Computed values

With r²SCAN, we obtain for an Au₈CuIn₂(001) slab in #71 (5.9 Å thick layer) (remark: doubtful) an electronic DOS in a window of about ±0.2 eV centered on the Fermi energy of 0.266 states/eV per atom.